Calculated properties

compound & symmetry & functional & remark & result \\
\hline
cubic Rb$_{3}$GaH$_{6}$ & Fm$\bar{3}$m & TASK & - & reciprocal of the direction-averaged inverse hole effective mass 1.627 m₀ \\
triclinic CaMg$_{3}$As$_{2}$N$_{6}$ & P1 & r2SCAN+D4 & - & reciprocal of the direction-averaged inverse hole effective mass 1.647 m₀ \\
tetragonal K$_{2}$CdSiO$_{4}$ & I$\bar{4}$ & vdW-DF3-opt2 & - & reciprocal of the direction-averaged inverse hole effective mass 4.131 m₀ \\
trigonal TlCdRhBr$_{6}$ & P312 & r2SCAN & - & reciprocal of the direction-averaged inverse hole effective mass 3.086 m₀ \\
CsNa2SbSe2S2 & Fmm2 & r2SCAN+SOC & - & reciprocal of the direction-averaged inverse hole effective mass 1.691 m₀; ΔH$_{mix}$ relative to CsNa$_{2}$SbSe$_{4}$ (I$\bar{4}$2m) and CsNa$_{2}$SbS$_{4}$ (I$\bar{4}$2m) 0.242 meV atom⁻¹ \\
rhombohedral Pb$_{3}$Zn$_{2}$Se$_{5}$ & R3m & rVV10 & - & reciprocal of the direction-averaged inverse hole effective mass 0.543 m₀ \\
monoclinic Mg$_{2}$HfZrN$_{4}$ & P2/m & MS1 & - & reciprocal of the direction-averaged inverse hole effective mass 0.470 m₀ \\
trigonal RaAlO$_{6}$I & P312 & r2SCAN+D4 & - & reciprocal of the direction-averaged inverse hole effective mass 2.393 m₀ \\
rhombohedral Cs$_{2}$SrSe$_{2}$O$_{8}$ & R$\bar{3}$m & AM05 & doubtful & reciprocal of the direction-averaged inverse hole effective mass 7.435 m₀ \\
monoclinic K$_{2}$CaTiS$_{4}$ & P2/m & r2SCAN+D3(BJ)-ATM & - & reciprocal of the direction-averaged inverse hole effective mass 0.521 m₀ \\
Tl2PbGeBr6 & R3 & GLLB-SC & - & reciprocal of the direction-averaged inverse hole effective mass 0.392 m₀ \\
monoclinic Cd$_{3}$HgSSeTe$_{2}$ & Cm & r2SCAN & - & reciprocal of the direction-averaged inverse hole effective mass 0.164 m₀; highest Γ-point phonon frequency of the simulation cell 246.0 cm^-1; ΔH$_{mix}$ relative to Cd$_{4}$SSeTe$_{2}$ (P$\bar{4}$2m) and Hg$_{4}$SSeTe$_{2}$ (P$\bar{4}$2m) 2.294 meV atom⁻¹ \\